Task: estimate the r²SCAN result for Sr2CoAl2O6 (C2/m, No. 12).
Answer: volume per atom 13.4 Å^3/atom

Task: estimate the PET-OMat-S (machine-learned potential) result for Li2PbI4 (Imma).
Answer: formation enthalpy -1.02 eV atom⁻¹

Q: What does r²SCAN+D3(BJ) give for AgSbS16F6 (C2/c) (at 2 GPa) (remark: without LO-TO splitting)?
A: The highest phonon wavenumber at q = 0 (without LO–TO splitting) is 650 1/cm.

Task: estimate the PET-MAD-S 1.6 (machine-learned potential) result for chalcopyrite MgSiP2 (I-42d).
Answer: formation enthalpy -0.53 eV atom⁻¹

Q: What does r²SCAN give for Hf6NO (R-3, No. 148) (at 3 gigapascals)?
A: The volume per atom is 16.9 Å^3/atom.

Task: estimate the PBEsol+D3(BJ) result for KMgBiI6 (P312, No. 149) (+1.5% isotropic strain within the (0001) plane).
Answer: computed bandgap energy 2.79 eV

Q: What does r²SCAN+rVV10 give for Pb4Sn3Se2Te5 (R3m, No. 160) (remark: doubtful: the cell may not be fully relaxed)?
A: The computed minimum direct band gap is 0.493 eV.

In the lab, unstrained SnCl2 (Pnma) shows a band gap of 3.9 eV.
Task: estimate the r²SCAN result for stannous chloride (SnCl2) (Pnma, No. 62) (constrained to the SnBr2 lattice).
Answer: computed minimum direct band gap 3.154 eV

Task: estimate the HSEsol result for CoNiP (P4/nmm, No. 129) (+3% isotropic strain within the (100) plane) (remark: doubtful: the average over energy may be far from the value at the Fermi level itself, and can even change the other way).
Answer: density of states N(E) averaged over approximately E_F ± 0.2 eV 0.086 states/eV per atom

Q: What does r²SCAN give for ordered CdS0.4Se0.2Te0.4 (I4mm, No. 107)?
A: The volumetric mass density is 6.216 g/cm³, the ⟨d_NN⟩ is 2.693 Å, the unit-cell parameter a is 3.932 Å, the lattice constant c is 33.20 Å and the Cd-site bond distance averaged over the first neighbor shell is 2.890 Å.

Q: What does r²SCAN give for TiMo3Ge8 (Pm, No. 6)?
A: The formation enthalpy is -0.17 eV atom⁻¹.

Task: estimate the PET-MAD-S 1.6 (machine-learned potential) result for Ga2AlB2As5 (R3m, No. 160).
Answer: formation enthalpy -0.16 eV atom⁻¹